Calculated properties

- Al4Ga2AsP5 in P1: B1WC (remark: doubtful: it includes the strain energy of another functional's geometry) mixing enthalpy with respect to R3 Ga6AsP5 and R3 Al6AsP5 3.544 meV per atom
- triclinic Al2 As1 Ga4 P5 in P1: GFN1-xTB (tight binding) mixing enthalpy with respect to R3 Ga6AsP5 and R3 Al6AsP5 -40.23 meV per atom